Simulation summary

r2SCAN+rVV10 gives ordered Cs0.5Na0.5AlTeS in C2/c an atomic volume of 32.4 Å^3/atom.

the study of doping limits (r2SCAN+rVV10, against HSE06's band edges) predicts that Ga4GeSb2Te in I-42m has an n-type doping limit below the CBM of 0.57 eV, a VBM-referenced Fermi energy at the hole-doping limit of -0.05 eV and a larger of the n-type and p-type doping limits of 0.57 eV.

r2SCAN gives Ba2Al3O6 in I-43m a net magnetic moment μ of 0.00 μB per atom.

HSE06 gives Al2GeS2 in P-3m1 a calculated bandgap energy of 0.10 eV.